crystal  space group  case  method  remark  result
HgPb2Br4  C2/m  (001) surface, 7.2 Å film  r2SCAN+rVV10  -  IP 6.50 eV
magnesium cadmium mercury selenide Mg₄CdHgSe₆  No. 1  -  mBJ  -  conduction-band effective mass 0.27 m₀
ScTiO  P4/nmm  (110) surface, 8.9 Å film  MS0  doubtful: it includes the strain energy of another functional's geometry  γ_surf 1.44 J m⁻²
Ga₄NP₃  No. 156  P(N)× center, 32-atom simulation cell  HSE06  doubtful: the k-mesh, or the interpolation on it, may be too coarse  calculated largest eigenvalue gap in the neighborhood of the Fermi level 0.263 eV; calculated E_LUMO − E_HOMO 0.263 eV
LaFeAl₄ intermetallic  No. 51  (001)-oriented surface, 13.8 Å thick  AM05  -  vacuum work function 2.59 eV
PtTeSe₃S  No. 1  -  r2SCAN  doubtful: it includes the strain energy of another functional's geometry  enthalpy of formation -0.15 eV atom⁻¹
PdNiAuIn₂ intermetallic  No. 156  (112̄0)-oriented surface, 4.3 Å thick  PBEsol  doubtful  DOS within ~0.2 eV of E_F 0.615 states/eV per atom
calcium zinc germanide Ca₅Zn₄Ge  No. 123  (110)-oriented surface, 7.6 Å thick  LDA  -  DOS within ~0.2 eV of E_F 0.678 states/eV per atom
AuSr₂O₂Cl  No. 166  -  HSE06  -  unit cell dimension a 4.035 angstrom; c-axis lattice parameter 28.46 angstrom; mass per unit volume 5.459 g/cc; average nearest-neighbor distance 2.331 angstrom; mean Sr–neighbor distance (3 nearest neighbors) 2.405 angstrom
Pd2SeS3  Pc  sheet, 3 layers  rVV10  -  IP 5.05 eV
Co₄ZnGa₃ intermetallic  No. 166  -  r2SCAN  -  frequency of the lowest Γ-point optical mode (negative values denote imaginary frequencies) 135.2 cm-1
magnesium molybdenum fluoride MgMoF₆  No. 12  S(F) center (site 1 of 2), on 1 of 24 sublattice sites  EV93  doubtful  calculated largest eigenvalue gap in the neighborhood of the Fermi level 1.567 eV; calculated E_LUMO − E_HOMO 0.345 eV
TaW2Mo5  I4/mmm  -  PBEsol  -  DOS within ~0.4 eV of E_F 0.493 states/eV per atom
Nb₆Ru₇ intermetallic  No. 166  (101̄1)-oriented surface, 13.1 Å thick  r2SCAN  -  γ_surf 2.55 J m⁻²
copper zinc tin selenide Cu₂ZnSnSe₄  No. 121  Bi(Se) center, on 1 of 16 sublattice sites  r2SCAN  -  unit cell dimension a 5.707 angstrom; c-axis lattice parameter 11.55 angstrom; mean distance between the dopant and its 4 nearest neighbours 2.684 angstrom; volume change per atom 1.752 %
scandium hafnium niobium nitride Sc₂Hf₃NbN₆  No. 12  -  r2SCAN  -  DOS within ~0.4 eV of E_F 0.247 states/eV per atom